free-standing ZrO2 slab (parent phase: polar orthorhombic Pca21, orientation: (001), cation layers: 6), [001] polar axis, two-sided NH3 adsorption, 2 per side per 27 Å² cell, sides defined by the as-cut polarization
functional: r2SCAN+rVV10
remark: not checked against measurements; the film left that phase as it relaxed, and what it became depends on the search; rough, as the bare film leaves this phase
total-energy change on adsorption per NH3 added to the pristine slab (negative if stabilizing): -1.030 eV

free-standing HfO2 slab (parent phase: polar orthorhombic Pca21, orientation: (011), cation layers: 8), top and bottom surfaces each losing 2 O per 37 Å² cell and gaining 2 F per O lost, polar direction c
functional: PBEsol on r2SCAN+rVV10 geometries
remark: not checked against measurements; includes the effect of the field from its faces' net charge; rough, as the bare film leaves this phase
reaction energy ΔE_r of the pristine film with HF, releasing H2O, per O replaced by 2 F (negative if favourable): -1.787 eV